DFT results

According to DFT-r2SCAN, an O atom (bonded to 2 In and 1 Ga; to 1 In and 2 Ga without the defect; 3.20 Å from the defect) at an O vacancy (charge 0; the missing O was bonded to 1 In, 1 Ga and 2 Zn; nearest metals Zn at 1.5 Å, Ga at 2.0 Å, Zn at 2.3 Å, In at 2.9 Å and Ga at 3.3 Å) in InGaZnO$_{4}$ with an amorphous structure (remark: not checked against measurements; a learned potential made the glass; with the core hole its sign may differ) has an initial-state ΔBE(O 1s) vs. the O mean in the defect-free film of -0.51 eV and a change in the atom's initial-state O 1s binding energy on introducing the defect of -0.23 eV.